| Compound | Symmetry | System | Functional | Remark | Result |
|---|---|---|---|---|---|
| initially bare Si(111), with adatoms and rest atoms (2×2), after adsorbing 19.5 F per nm² | - | 1.53 nm² cell | rev-vdW-DF2//r²SCAN+rVV10 | a rebuilt layer, which a real surface needn't reach; r2SCAN+rVV10 missed its lab check on level shifts | ΔE_vac vs. the unmodified surface (referenced to the potential deep in the slab) 1.26 eV |
| cubic ordered In0.25Al0.75P | #215 | Ta interstitial, an ordered alloy | DD-RSH-CAM | - | minimum Ta–P interatomic distance in charge state +4 2.36 Å; minimum Ta–Al interatomic distance in charge state +2 2.65 Å; minimum Ta–Al interatomic distance in charge state +1 2.59 Å; minimum Ta–Al interatomic distance in charge state 0 2.59 Å; minimum Ta–Al interatomic distance in charge state -1 2.56 Å |
| clean Si-Co-Si trilayer-terminated CoSi2(111) | - | surface Si atom (bonded to 3 Co and 3 Si, and to F of the adsorbate; level with the adsorbate-free surface's top heavy atom; one of 2 alike) beside intact adsorbed TaF5, coverage 0.91 per nm² | r²SCAN ΔSCF on r²SCAN+rVV10 geometries | its lab check passed, but had no case like this; partly dissociated, with a bond stretched by over 18% | binding energy of the Si 2p3/2 photoemission line (zero at the Fermi level, calibrated using one measured line) 99.90 eV; Si 2p3/2 CLS relative to the substrate component 0.51 eV; initial-state contribution to the Si 2p3/2 core-level shift relative to the substrate peak 0.41 eV; screening component of the substrate-referenced silicon 2p3/2 binding-energy shift 0.10 eV |
| InP | - | Mg–S complex (Mg_{In}–S_{P}), in its lowest form at each charge | HSE06 | - | ΔE_f (q = 0) at a hydrostatic volume change ΔV/V_0 = -1.5% -18 meV; ΔE_f (q = 0) at a hydrostatic volume change ΔV/V_0 = +1.5% 15 meV; E_f(ε) − E_f(0) for charge state q = 0, biaxial strain ε = -2% in the (001) plane, most favorable orientation -33 meV; E_f(ε) − E_f(0) for charge state q = 0, biaxial strain ε = +2% in the (001) plane, most favorable orientation 10 meV; strain-induced shift in formation energy for the lowest-energy defect orientation, uniaxial stress along [110], -1% strain, q = 0 -8 meV; strain-induced shift in formation energy for the lowest-energy defect orientation, uniaxial stress along [110], +1% strain, q = 0 2 meV |
| hydroxylated w-ZnO(0001) with a bridging OH coverage of 5.6 nm⁻² | - | surface Zn atom (bonded to 5 O; 1.2 Å below the adsorbate-free surface's top heavy atom; one of 2 alike) beside intact adsorbed iPrOH, coverage 0.92 per nm² | r²SCAN ΔSCF on r²SCAN+rVV10 geometries | the slab has an unscreened polarization field; the slab's own field lowers the top's lines by roughly 0.2 eV against the substrate's; its calibration, in a metal, may not carry over; at best metastable, as a reacted form is lower; a bond of the surface opens | Zn 2p3/2 BE (vs. E_vac of the adsorbate-free surface, one-point calibration to experiment) 1024.08 eV |
| A-La2O3 | - | Si–O complex (Si_{La}–O_{i}), charge -1, at a 4-fold site of O, C1 but nearly Cs symmetry, local vibrational mode: the 3rd highest of 5 | PBEsol at r²SCAN's lattice | its lab check passed, but had no case like this; the structure may be metastable in r2SCAN | harmonic frequency 765 cm^-1 |
| gaseous AsO(OH)2 | - | name: dihydroxooxoarsenic | G0W0@ωB97X-D3(BJ)//ωB97X-D3(BJ) | not checked against measurements | BE of occupied level 19 (levels counted from the highest, degeneracies grouped) 31.8 eV; BE of occupied level 20 (levels counted from the highest, degeneracies grouped) 32.8 eV |
| amorphous indium gallium oxide with an atomic In:Ga ratio of 3:1 | - | O atom (neighbours Ga at 1.81 Å (which has 4 O), Ga at 1.87 Å (5 O), In at 2.20 Å (6 O)), defect-free, quenched sample 5, 1 eV broadening, energy scale calibrated to ZnO's measured peak | r²SCAN with half a core hole | such values missed their lab check; a learned potential made the glass | oxygen K-edge XAS onset (0.25 Mb cross-section threshold) 532.17 eV; O K-edge XAS centroid (528–548 eV) 539.26 eV; energy of the 1st of 3 peaks in the oxygen K-edge X-ray absorption spectrum 534.5 eV; position of the 2nd of 3 oxygen K-edge absorption peaks 537.4 eV; energy of the 3rd of 3 peaks in the O K-edge XAS spectrum 541.1 eV |
| CuAu-I ordered In0.5Ga0.5As | - | Be–S complex (Be_{Ga}–S_{As}), an ordered alloy, in its lowest form at each charge | DD-r²SCAN | not checked against measurements | defect relaxation volume for q = 0 -17.0 Å³; dE_f/dε for biaxial strain in the (001) plane, tension positive, q = 0 72 meV/%; minimum strain derivative of the defect formation energy over orientations, uniaxial tension along [100] of the tetragonal cell, charge state 0 31 meV/%; maximum strain derivative of the defect formation energy over orientations, uniaxial tension along [100] of the tetragonal cell, charge state 0 40 meV/% |
| beta-Ga2O3 | C2/m | Pb on Ga's site, octahedral Ga site, charge +1, no free-carrier scattering, 1e20 defects/cm³, averaged over directions | r²SCAN + T-matrix and Boltzmann transport | this method missed its lab check on dopants that give free carriers; the defect's scattering is probably a little low | LTC at 300 K with a 20 nm boundary MFP 5.27 W/m·K; LTC at 300 K with a 100 nm boundary MFP 7.87 W/m·K; LTC at 300 K with a 1000 nm boundary MFP 11.4 W/m·K |
| amorphous Ga-Zn oxide (Ga:Zn = 2:1) | - | Ga atom (bonded to 4 O at 1.83 to 1.87 Å) (the 2nd highest in coupling of 3 such), defect-free, quenched sample 4 | r2SCAN | such values missed their lab check; a learned potential made the glass | C_Q(⁷¹Ga) 11.2 MHz; electric-field-gradient (EFG) asymmetry η 0.50 |
| 4H-SiC | #186 | Be–F complex (Be_{Si}–F_{i}), 4H polytype, charge 0, Cs symmetry, local vibrational mode: the only one | HSE06 at r²SCAN's lattice | may lie within the host's longitudinal optical band | harmonic frequency 1014 cm^-1 |